dissociation step *CCHCHCHCCHCHC → *CHCHCHC + *CCHCHC on O/Rh(111) with 6.0 O atoms per nm² already on the surface, 1.01 nm² cell
functional: rev-vdW-DF2
remark: the layer rearranges into a higher form than its reference, and a lower one may exist
zero-point correction to the forward barrier: -0.08 eV